Simulation summary

We ran r2SCANh on LiNb13O33 (lithium niobium oxide) (C2/m, no. 12) (remark: without LO-TO splitting) and found that its highest zone-center phonon frequency is 1033 cm-1. We ran B3LYP on Zn2HfO4 (C2/m) (remark: without LO-TO splitting) and found that its highest zone-center phonon frequency is 726 cm-1.